DFT results

According to r2SCAN, a Ga atom (neighbours O at 1.84, 1.84, 1.86 and 1.88 Å; nearest metal Zn at 2.75 Å; 4.42 Å from the defect) at an O vacancy (charge +1; the missing O was bonded to 4 Zn; nearest metals Zn at 1.7 Å, Zn at 2.1 Å, Zn at 2.1 Å, Zn at 2.6 Å and Zn at 3.2 Å) in amorphous Ga-Zn oxide (Ga:Zn = 1:2) (remark: not checked against measurements; a learned potential made the glass; this method's Ga and In couplings were 30 to 70% too small in two measured radicals; the isotropic part lacks core polarization; this form is never the stable one in HSE06) has a ⁶⁹Ga Fermi-contact hyperfine constant of 116 MHz, a principal ⁶⁹Ga hyperfine coupling constant of smallest magnitude of 112 MHz, a ⁶⁹Ga hyperfine principal value (intermediate in magnitude) of 112 MHz and a ⁶⁹Ga hyperfine coupling Azz (largest-magnitude principal value) of 125 MHz.
According to r2SCAN-D4/SMD//B3LYP-D4, the aqueous cleavage of the Si-O bond of Si(OH)3-OH by HF with H3O⁺ (3 further explicit waters, etchant at 1 mol/L, its parts already together, associative path) (remark: this method missed its lab check) has a ΔG‡(25 °C, largest rise from reactants or any earlier minimum) of 53.4 kJ mol⁻¹ and a base-10 logarithm of the per-bond Eyring rate in s⁻¹ at 25 °C and a pre-associated etchant concentration of 1 mol L⁻¹ of 3.4.